Calculated properties

CePaO4 (R-3m) was studied in r2SCAN shifted to the HSE06 gap, where its calculated energy difference ΔE (absorption onset minus band gap) equals 0.01 eV, its direct-transition absorption onset at α = 10 × 10⁴ cm⁻¹ equals 2.20 eV, its linear absorption coefficient (direct transitions, 589 nm) equals 0.00 per μm and its ideal solar conversion efficiency of a 0.5 micron thick PV cell without phonon-assisted absorption equals 18.3 %.
La12Ga6C (R-3) was studied in r2SCAN, where its number of electrons in occupied 4p states per Ga atom equals 2.1, its EF-referenced center of mass of the occupied Ga 4p partial DOS equals -1.11 eV, its number of electrons in occupied 2p states per C atom equals 3.0 and its EF-referenced center of mass of the occupied C 2p partial DOS equals -2.17 eV.